r2SCAN+rVV10 run on alpha-cristobalite SiO2 (101) surface, single silanol coverage 4.9 /nm², reaction O-BiCl2* + Sb(SiMe3)3 → O-BiCl(Sb(SiMe3)2)* + SiMe3Cl (ligand swap with a co-reactant; following O-H* + BiCl3 → O-BiCl2* + HCl; the grafted Bi is bonded to one O of the surface), 1.63 nm² slab cell (remark: not checked against measurements) finished: adsorption energy before reaction (negative if bound) = -1.14 eV, reaction energy ΔE, separated reactants → separated products = -0.97 eV, energy change from separated reactants to products still adsorbed on the surface = -1.19 eV, ΔE_des of the gaseous product = 0.22 eV